When Cs<sub>2</sub>ScF<sub>5</sub> (space group No. 123) is calculated with r2SCAN shifted to the HSE06 gap, the refractive index perpendicular to the c axis at 589 nm is 1.47 and the refractive index at 589 nm for light polarized along c is 1.45. We ran GW (G0W0 from r2SCAN) on Y<sub>3</sub>Si<sub>6</sub>N<sub>11</sub> (space group No. 100) and found that its theoretical bandgap energy is 4.8 eV. We ran DFT-r2SCAN on Gd<sub>3</sub>Lu<sub>13</sub>O<sub>24</sub> (space group No. 5) and found that its density of states effective mass for electrons is 0.48 m_e, its CB effective density of states at room temperature is 8.4e+18 cm^-3, its E(next same-spin CB) − E(lowest CB) is 0.62 eV, its ΔE from CBM to opposite-spin CBM is 0.00 eV, its m<sub>h</sub>* is 4.3 m_e and its hole density-of-states effective mass is 3.8 m_e. We ran DFT-r2SCAN on Sc<sub>2</sub>Mg<sub>3</sub>Ag<sub>4</sub> (space group No. 164) and found that its spectral width of the hyperbolic regime is 0.00 eV and its average interband dielectric loss factor ε″ over the 800–2500 nm band is 36.